Computed values

Within GGA-PBE, the C40 tantalum disilicide (0001) surface in P6_422 (8.7 Å film) is found to have a density of states within about 0.2 eV of the Fermi level of 0.723 states/eV per atom. Within GGA-PBEsol, the PbSi2Ge3 (010) surface in Imm2 (12.2 Å film) is found to have a density of states within about 0.2 eV of the Fermi level of 0.202 states/eV per atom. Within r²SCAN+D3(BJ)-ATM, the Al2Cu (010) surface in Cmcm (11.7 Å film) (remark: doubtful) is found to have a density of states within about 0.2 eV of the Fermi level of 0.364 states/eV per atom. The (100) face of titanium monoselenide (TiSe) in Pnma (12.8 Å film) was studied in GGA-PBEsol, where its density of states within about 0.2 eV of the Fermi level equals 0.956 states/eV per atom. the W2Mo (010) surface in Fmmm (8.9 Å film) was studied in GGA-PBEsol, where its density of states within about 0.2 eV of the Fermi level equals 0.842 states/eV per atom. the tetragonal molybdenum disilicide (001) surface (15.6 Å film) was studied in GGA-PBEsol, where its density of states within about 0.2 eV of the Fermi level equals 0.261 states/eV per atom. Within GGA-PBE, a (100) film of MnFeGe4 (about 9 Å thick, with Si for the outermost Ge) is found to have a density of states within about 0.2 eV of the Fermi level of 0.609 states/eV per atom, a spin polarisation near the Fermi level of -21.21 % and a largest spin moment on one atom of 2.183 μB. Within PW91, a (110) film of InP (about 8 Å thick, with Ga for the outermost In) is found to have a density of states within about 0.2 eV of the Fermi level of 0.376 states/eV per atom.